First-principles data

- Al_Se defect in a free-standing 1T-PtSe2 monolayer: dielectric-dependent range-separated hybrid r2SCAN (remark: such values missed their lab check) charge-state transition level (+1/0) referenced to the VBM 0.62 eV, donor ionization energy (+1/0) 1.85 eV, ε(+1/0) vs. vacuum -5.82 eV, acceptor ionization energy (0/−1) 1.29 eV, charge-state transition level (0/−1) under the CBM 1.18 eV, ε(0/-1) vs. vacuum -5.15 eV
- Co interstitial in a-Hf2Si2O5N2, lowest-energy site per supercell, averaged over supercells: DD-PBE0 on r2SCAN geometries (remark: not checked against measurements; a learned potential made the glass) charge-state transition level (+2/+1) referenced to the VBM 3.21 eV, charge-state transition level (+1/0) referenced to the VBM 3.66 eV, acceptor ionization energy (0/−1) 3.90 eV